Calculated properties

H loss from Si3H8* to give SiH3SiHSiH3* and H* on the Si-terminated (112) facet of tetragonal-phase MoSi2 already carrying 12.1 O adatoms per nm², 1.24 nm² cell; optB88-vdW//rev-vdW-DF2 (remark: the same calculation in rev-vdW-DF2 missed its lab check on clean surfaces' barriers; the layer has a lower arrangement that the search missed; the surface itself rearranges; may include a further rebuilding of the surface); TS energy vs. gas-phase reactant: 0.39 eV
TiSi2(111) surface reaction SiH3Cl* → SiH2Cl* + H* (C54 structure, Si-terminated slab, 17.6 at./nm² of preadsorbed Ti), 1.36 nm² cell; r²SCAN+rVV10//rev-vdW-DF2 (remark: the same calculation in rev-vdW-DF2 missed its lab check on clean surfaces' barriers; the program warned about an electronic state; the path may rise further; only an estimate, as no saddle converged; a reactant or product has no intact minimum; further bonds break past the saddle); TS energy vs. gas-phase reactant: -0.56 eV
surface reaction O2(ads) → 2 O(ads) on Ir(111) with 1.9 preadsorbed EtCp ligands per nm², 1.61 nm² cell; rev-vdW-DF2 (remark: this method missed its lab check on clean surfaces' barriers; any barrier to entering the layer is left out); TS energy vs. gas-phase reactant: -1.59 eV
reaction MoH2Cp2* → MoH2(Cp)* + (Cp)* on Mo(110) precovered with 11.4 O per nm², 1.75 nm² cell; RPBE//rev-vdW-DF2 (remark: the layer has a lower arrangement that the search missed; the barrier may be far too high, as the path may not begin at the reactant's lowest pose); TS energy vs. gas-phase reactant: 2.73 eV
conversion of adsorbed N2H4 to 2 NH2 adsorbates on acac/Ru(0001) at a surface ligand density of 1.9 nm⁻², 1.59 nm² cell, acac: acetylacetonate; rev-vdW-DF2 (remark: this method missed its lab check on clean surfaces' barriers; any barrier to entering the layer is left out); TS energy vs. gas-phase reactant: -1.64 eV
reaction Zn(C2H5)(dmap)* → Zn(C2H5)* + dmap* on Cu(111), dmap: 1-dimethylamino-2-propoxide; RPBE//rev-vdW-DF2 (remark: DFT didn't follow the whole path); TS energy vs. gas-phase reactant: 0.46 eV
reaction Rh(C2H4)2(Cp)* → Rh(cyclo[CCHCHCHCH])(C2H4)2* + H* on Rh(111) precovered with 1.3 (Cp) per nm², 1.57 nm² cell; r²SCAN+rVV10//rev-vdW-DF2 (remark: the same calculation in rev-vdW-DF2 missed its lab check on clean surfaces' barriers; any barrier to entering the layer is left out; the slab's lower magnetic state isn't used); TS energy vs. gas-phase reactant: -0.93 eV
reaction Cu(acac)2* → Cu(CH3C(O)CHC(CH2)O)(acac)* + H* on Al-terminated θ-CuAl2(001) precovered with 2.7 CH3CH(CH2)CH3 per nm², 1.83 nm² cell, acac: acetylacetonate; RPBE//rev-vdW-DF2 (remark: the surface itself rearranges; the search may have missed a lower arrangement of the layer); TS energy vs. gas-phase reactant: 1.23 eV
the reaction Sc(acac)3* → Sc(CH3C(O)CHC(CH2)O)(acac)2* + H* on Al/Sc-terminated Al3Sc(111), acac: acetylacetonate; RPBE//rev-vdW-DF2; TS energy vs. gas-phase reactant: 1.84 eV
reaction Co(iPr-amd)2* → Co(iPr-amd)* + iPr-amd* on Al/Co-terminated CoAl(110), iPr-amd: N,N'-diisopropylacetamidinate; rev-vdW-DF2 (remark: this method missed its lab check; the saddle has no imaginary mode on a rigid slab; the program warned about an electronic state; DFT didn't follow the whole path); TS energy vs. gas-phase reactant: -2.13 eV
reaction Ni(iPr-amd)2* → Ni(CH3CH(CH2)NC(CH3)NCH(CH3)CH3)(iPr-amd)* + H* on Al/Ni-terminated NiAl(110) precovered with 7.3 CH3 per nm², 1.64 nm² cell, iPr-amd: N,N'-diisopropylacetamidinate; RPBE//rev-vdW-DF2; TS energy vs. gas-phase reactant: 3.40 eV
dissociation of adsorbed SiI2 into SiI* and I* on Si-terminated NbSi2(10-12); optB88-vdW//rev-vdW-DF2 (remark: the same calculation in rev-vdW-DF2 missed its lab check); TS energy vs. gas-phase reactant: -2.26 eV
decomposition of surface-bound SiHCl3 to surface-bound SiCl3 and hydrogen adatom on W(110); RPBE//rev-vdW-DF2 (remark: it probably has a faster way to split; the saddle is mainly another motion than the bond's breaking; the top lies below the separated reactants or products); TS energy vs. gas-phase reactant: 0.43 eV
surface reaction cyclo[CH2CH2CH2CH2CH2](ads) → cyclo[CH2CH2CH2CH2CH](ads) + H(ads) on Ni(111); RPBE//rev-vdW-DF2; TS energy vs. gas-phase reactant: 1.35 eV